DFT results

## L10 PdNi (space group P4/mmm), (110) surface, 11.3 Å film
RPBE results
work function Φ: 4.74 eV

## orthorhombic TiTaN (space group Cmmm), (100) surface plane, 10.5-Å-thick slab
DFT (PBE) results
work function Φ: 3.49 eV

## monoclinic barium pernitride (BaN2) (space group C2/c), (010) surface plane, 4.4-Å-thick slab
DFT (PBEsol) results
work function Φ: 1.78 eV

## MgBi, (11-20) film, about 9 Å thick
DFT (PBEsol) results
work function Φ: 3.64 eV

## tetragonal V2CN (space group P4/mmm), (110) surface plane, 4.1-Å-thick slab
DFT (r2SCAN) results
work function Φ: 3.68 eV

## AlB2-type VB2 (space group P6/mmm), (11-20) surface, 6.0 Å film
DFT (PBEsol) results
work function Φ: 5.40 eV
measured: VB2 (P6/mmm): work function = 3.88 eV

## trigonal Pt2Ga3 (space group P-3m1), (0001) surface plane, 5.2-Å-thick slab
DFT (PBEsol) results
work function Φ: 4.63 eV

## orthorhombic TiW2 (space group Fmmm), (100) surface plane, 4.7-Å-thick slab
DFT (r2SCAN) results
work function Φ: 3.60 eV